crystal & symmetry & system & theory & result \\
\hline
Ti3Nb & No. 59 & +2.25% shear deformation between [100] and [010] & DFT-LDA & electronic DOS in a window of about ±0.2 eV centered on the Fermi energy 1.357 states/eV per atom \\
cubic K2SnCl6 & No. 225 & (001)-plane biaxial strain: +2%, cell clamped out of plane & HSE06@PBE & theoretical VBM–CBM gap 3.8 eV \\